- FePt₃Ni₂ (No. 65): EAM (force field) average volume per atom 12.7 Å³/atom
- La₂Pt₈NiPd (No. 194): r2SCAN+rVV10 average volume per atom 18.0 Å³/atom
- Cr₂CuN (No. 59): PET-OMat-S (machine-learned potential) average volume per atom 10.3 Å³/atom
- Zr₂MnPt₉ (No. 123): HISS average volume per atom 15.7 Å³/atom